Calculated properties

Compound	Symmetry	System	Functional	Remark	Result
wurtzite GaN co-doped with Ca (8.33% of cation sites) and Si (8.33% of cation sites)	-	(0001) film, +2% epitaxial strain, one Ga40Ca4Si4N48 SQS supercell	DFT (LDA)	not checked against measurements	basal-plane static dielectric constant at fixed strain 11.05; clamped static relative permittivity along the c axis 11.50
amorphous SiO2 surface with an OH density of 4.1 nm⁻²	-	reaction [C2F3O2]* + Ru(tmm)(CO)3 → [C2F3O2]Ru(tmm)(CO)2* + CO (Ru(tmm)(CO)3 = tricarbonyl(trimethylenemethane)ruthenium) at a full inhibitor layer of CF3COOH (bound by CF3COOH + OH* → C2O2F3* + H2O; 3.4 per nm²), less one molecule per cell,, cell footprint 1.45 nm²	rev-vdW-DF2//r2SCAN+rVV10	not checked against measurements; an unconfirmed saddle; one patch of a glass that a learned potential made; the slab has a lower form	transition-state level, with the zero of energy at the separated reactants 1.32 eV; E_a from the adsorbed state 1.85 eV
clean (0001) facet of Ru	-	inhibitor layer of pyridine (bound by pyridine → pyridine*), cell footprint 1.57 nm²	r2SCAN+rVV10	this method missed its lab check on layers' densities and losses	reaction energy per added molecule from 0 to 0.6 per nm² -2.84 eV; reaction energy per added molecule from 0.6 to 1.3 per nm² -2.59 eV; reaction energy per added molecule from 1.3 to 1.9 per nm² -2.44 eV; reaction energy per added molecule from 1.9 to 2.5 per nm² -2.02 eV; reaction energy per added molecule from 2.5 to 3.2 per nm² 0.58 eV
isolated Ir adatom at an Cu-alloyed B-type step edge on Ir(111) (Cu in alternate edge sites)	-	-	transition-state theory on RPBE with r2SCAN+rVV10's prefactor	the same calculation in r2SCAN+rVV10 missed its lab check on barriers; the adatom is metastable, as it's lower once it enters or rearranges the surface; the added element's arrangement is assumed	Γ_hop per path for step descent at 25 °C 3e-09 s⁻¹; Γ_hop per path for step descent at 100 °C 4.7e-05 s⁻¹; Γ_hop per path for step descent at 250 °C 2.9 s⁻¹; Γ_hop per path for step descent at 400 °C 1300 s⁻¹
Al3Li	Pm-3m	random vacancies on the Li sublattice, 5.8 defects per 100 lattice sites, i.e. 23% of the Li sublattice	LDA on PBEsol geometries	-	density of states at the Fermi level 0.34 states/(eV atom)
gas-phase dissociative ionization e⁻ + Si(CH2SiMe3)F3 → SiF3 + CH2SiMe3⁺ (rearranged) + 2 e⁻	-	-	B2GP-PLYP-D3(BJ)//ωB97X-D3(BJ)	not checked against measurements	0 K thermochemical threshold energy 10.81 eV
SiH3Cl adsorbed on the Mo(321) surface	-	-	detailed balance with unit sticking on RPBE//rev-vdW-DF2	the same calculation in rev-vdW-DF2 missed its lab check on binding energies; some starts fell apart, so it may be short-lived	lg(k_des/s⁻¹) at T = 200 °C 1.3; lg(k_des/s⁻¹) at T = 300 °C 4.0; lg(k_des/s⁻¹) at T = 400 °C 5.8
perovskite BaTiO3 with 3 Hf for Ti in 8 formula units	-	one quasi-random cell, stress-free, space group Cm, pseudocubic axes a ≤ b ≤ c	PBEsol on r2SCAN+rVV10 geometries	not checked against measurements	average Born effective charge of Ti along the a axis 5.97 e; average Born dynamical charge of Ti along b 5.65 e; average Born effective charge of Ti along the c axis 5.65 e; average Born effective charge of O along the a axis -2.98 e; average Born dynamical charge of O along b -2.88 e; average Born effective charge of O along the c axis -2.88 e
gaseous WCl5(OiPr)⁺	-	doublet, cation of: pentachloro(isopropoxo)tungsten	ωB97X-D3(BJ)	the ion is at best metastable	min. W-Cl distance (centre to ligand) 2.207 Å; longest center-to-ligand W–Cl distance 2.451 Å; W–O distance 1.748 Å; Cl-W-Cl bond angle (min.) 63 °; maximum Cl-W-Cl angle 168 °; smallest angle between W–Cl and W–O bonds at the same W atom 94 °
amorphous Ga-Zn-O with Ga:Zn = 1:1	-	O atom (bonded to 1 Ga and 3 Zn; 2.75 Å from the defect) at an O vacancy holding one H (charge -1; as H on metal; the missing O was bonded to 1 Ga and 3 Zn; nearest metals Ga at 1.5 Å, Zn at 1.7 Å, Zn at 1.8 Å, Zn at 2.0 Å and Ga at 3.3 Å)	DFT (r2SCAN)	not checked against measurements; a learned potential made the glass; metals trap two of the electrons, and in HSE06 such forms are almost never as stable as charge +1; without the cell's charged background, about 0.2 eV higher per unit of positive charge; with the core hole its sign may differ	O 1s XPS binding energy shift (initial-state approximation) referenced to the mean of all O sites in the defect-free film 0.42 eV; ΔE_B(O 1s, initial state) with respect to the same site in the defect-free cell -0.04 eV
gaseous VI	-	name: vanadium monoiodide	ωB97M-V without VV10//ωB97X-D3(BJ)	not checked against measurements	static isotropic electronic polarizability α_iso 14.4 Å3
O vacancy occupied by a single H atom in amorphous In-Ga-Zn-O (In:Ga:Zn = 2:1:1)	-	total charge +1, r(H–Zn) = 1.93 Å, r(H–In) = 2.12 and 2.19 Å, r_min(H···O) = 2.81 Å	DFT (r2SCAN)	a learned potential made the glass; this method's wavenumbers just missed their lab check	highest harmonic wavenumber of H 945 cm⁻¹; net atomic charge of H from Bader analysis -0.52 e
a 3-atom Ti cluster on bare TiC(100)	-	unreacted with the surface	RPBE	the same calculation in r2SCAN+rVV10 missed its lab check; the program warned about an electronic state	energy of the heaped or upright form less the flat-lying form 2.41 eV
monoclinic ZrO2	-	zirconium-site calcium next to hydrogen at an interstitial site, charge -1, C1 symmetry, atom: the defect's H, with 1 O, 1 Ca and 1 Zr as neighbours	DFT (r2SCAN)	-	d(H···O) to the closest acceptor that O–H points towards 1.75 Å; oxygen–oxygen distance from the donor to the closest acceptor that its O–H bond points towards 2.64 Å; donor–hydrogen–acceptor angle for O–H and the nearest acceptor it faces (O) 148 °
amorphous In2O3	-	O atom (neighbours In at 2.10 Å (which has 5 O), In at 2.25 Å (6 O), In at 2.25 Å (6 O), In at 2.30 Å (6 O)), defect-free, quenched sample 1, 1 eV broadening, energy scale calibrated to ZnO's measured peak	r2SCAN with a full core hole	not checked against measurements; a learned potential made the glass	σ_peak (O K-edge absorption, 1st of 2 peaks) 1.08 Mb; O K-edge absorption cross section at the 2nd of 2 peaks 0.89 Mb
atomic C adsorbed on Si-terminated tetragonal WSi2(112)	-	-	rev-vdW-DF2	the surface itself rearranges	adsorbate net charge from Bader charge analysis -1.98 e; Δφ on adsorption at 1.24 nm² per adsorbate 0.05 eV; largest harmonic frequency of the adsorbed species 791 cm⁻¹
H2(ads) on Mo3Si(110) with Si termination	-	-	detailed balance with unit sticking on r2SCAN+rVV10//rev-vdW-DF2	the same calculation in rev-vdW-DF2 missed its lab check on binding energies	lg(k_des/s⁻¹) at T = 200 °C 10.9; lg(k_des/s⁻¹) at T = 300 °C 11.6; lg(k_des/s⁻¹) at T = 400 °C 12.0
Sr-doped polar orthorhombic ZrO2 (Pca2₁) with Sr on 3.12% of cation sites and charge-compensating vacancies on 1.56% of O sites	-	(111) film, -3% epitaxial strain, one Zr31SrO63 SQS supercell	DFT (PBEsol)	not checked against measurements	average clamped static dielectric constant 25.9; κ along the surface normal of the film (static, fixed strain) 28.1; ε_∞ (mean) 5.46; clamped static relative permittivity along a (long axis) 21.3; clamped static relative permittivity along b 25.8; static dielectric tensor component ε_33 at fixed strain, with 3 along the polar axis c 30.7
SiF2N(CH3)2* → SiFN(CH3)2* + F* on the Si-terminated TaSi2(10-12) surface	-	-	rev-vdW-DF2	-	d(Si–F) at the transition state for the bond being cleaved 2.48 Å; modulus of the imaginary harmonic frequency of the transition structure on a rigid slab 62 cm⁻¹; net Bader charge of the adsorbate at the transition state -1.10 e; ZPVE correction to the forward barrier height -0.04 eV
O on N's site in a stack of amorphous SiO2 between TaN(001) electrodes with 4.0 more O per nm²	-	3.5 Å inside the electrode from interface 2, at a site bonded to 6 Ta, 8.0×10¹³ per cm²	DFT (PBEsol)	one site in one model; the defect moves or rebonds away from this site	net Bader charge of the O atom -1.27 e
amorphous TiO2 with 4.1 OH per nm², carrying the product of O-H* + MoF6 → O-MoF5* + HF (with that O pulled off the surface in the product's settled form)	-	reaction MoOF5* + H2 → MoHOF4* + HF, A = 1.46 nm², P = 10 Pa	transition-state theory on optB88-vdW//r2SCAN+rVV10	not checked against measurements; one patch of a glass that a learned potential made; the precursor's own reaction is doubtful; the reference surface relaxed to a lower form; the surface rearranged as it relaxed	base-10 logarithm of the reverse rate coefficient in s⁻¹ at 250 °C 9.4; E_A (Arrhenius) for volatile product desorption at 250 °C 0.39 eV; decadic logarithm of the rate constant for release of the gaseous product from the surface in s⁻¹ at 250 °C 12.2; log10 of the reaction probability at 250 °C -17.7
clean TiN (100) facet	-	reaction Ru(EtCp)(dmpd) → Ru(dmpd)* + EtCp* (Ru(EtCp)(dmpd) = (2,4-dimethylpentadienyl)(ethylcyclopentadienyl)ruthenium) at a full inhibitor layer of acetylacetone (enol) (bound by Hacac → C5H7O2* + ½ H2; 3.4 per nm²), A = 1.78 nm², P = 10 Pa	transition-state theory on rev-vdW-DF2//r2SCAN+rVV10	not checked against measurements; a surface atom is drawn up, over an unknown barrier; from a constrained structure, not a true saddle; its electronic state is in doubt; with estimated vibrations	Arrhenius parameter E_a for the rate constant from the adsorbed state at 250 °C 5.66 eV; base-10 logarithm of the unimolecular rate constant from the adsorbed state in s⁻¹ at 250 °C -40.7; log10 of the reaction probability at 250 °C -55.7
an isolated pair of neutral Be and Mo atoms	-	lowest electronic state found, classical scattering by the repulsive part of the potential, by centre-of-mass energy	scalar-relativistic PBE0	not checked against measurements	elastic momentum-transfer cross section Q_m at 100 eV 2.20 Å²; elastic momentum-transfer cross section Q_m at 300 eV 1.20 Å²; elastic momentum-transfer cross section Q_m at 1000 eV 0.532 Å²; elastic momentum-transfer cross section Q_m at 3000 eV 0.216 Å²
theta-Al2O3	-	aluminum vacancy defect, charge -2, spin 1/2, on the Al site with 4 O at a mean 1.77 Å, about Cs symmetry, nucleus: Al with 4 O at 1.75 to 1.80 Å, 3.13 Å from the atom with the most spin, mean of 2 alike	hybrid DFT (HSE06)	-	²⁷Al quadrupolar coupling constant 5.73 MHz; EFG asymmetry (V_xx − V_yy)/V_zz 0.34; net unpaired spin inside the atomic Voronoi polyhedron -0.001 electrons